Calculated properties

We ran DD-r2SCAN on Tc at the Hf position in monoclinic hafnium dioxide (P21/c) (spin state with total moment 1 μB for defect charge +2 and 2 μB for defect charge +1) (remark: the host also self-traps holes; such values missed their lab check) and found that its vertical PL energy, valence band hole captured by the defect at q = +1 is 0.31 eV and its vertical optical ionization energy, hole to the valence band, initial charge state +2 is 2.29 eV. When a complex of a substitutional sulfur impurity and a carbon interstitial (S_Si–C_i) in diamond cubic Si (spin state with total moment 1 μB for defect charge +1 and 0 μB for defect charge 0) is calculated with HSE06 hybrid DFT (remark: the same atoms are lower as another defect; such energies were too low in their lab check), the vertical emission energy for radiative electron capture at charge state +1 is 0.86 eV, the vertical photoionization energy for electron emission from charge state 0 is 1.08 eV, the vertical PL energy, valence band hole captured by the defect at q = 0 is 0.06 eV and the vertical optical ionization energy, hole to the valence band, initial charge state +1 is 0.28 eV.